Simulation summary

1. As substituting for Si at the Σ9 (221)[1-10] symmetric tilt grain boundary in diamond-cubic Si, substituting for Si 1.6 Å from the boundary plane, charge +1, one solute atom per 1.33 nm²: r²SCAN (remark: not checked against measurements; no finite-size charge correction) energy change on moving the solute from a substitutional site in bulk Si to the segregation site 0.00 eV